{"compound": "ordered ZnSe₀.₇₅Te₀.₂₅", "space_group": "Pmm2", "system": "applied [100]–[001] shear of +5.4%", "method": "SOGGA11-X", "calculated direct band gap [eV]": 3.847}
{"compound": "VMoN", "space_group": "P4/nmm", "method": "GGA-PBEsol", "room-temperature resistivity [μΩ·cm]": 63.5}